Al$_{2}$SiO$_{5}$ (C2/c, No. 15) | PBEsol | structural energy difference relative to the Pnma form: 33.72 meV per atom
LiTaO$_{3}$ (lithium metatantalate) (Cmcm, No. 63) | PBEsol | structural energy difference relative to the Pnma form: 88.74 meV per atom
anatase-type zirconium(IV) oxide (I4$_{1}$/amd, No. 141) | rigid-ion Morse (force field) | structural energy difference relative to the Pnma form: -434.1 meV per atom
NaSbO$_{3}$ (sodium metaantimonate) (Pm$\bar{3}$m, No. 221) | r2SCAN (remark: doubtful) | structural energy difference relative to the Pnma form: 84.50 meV per atom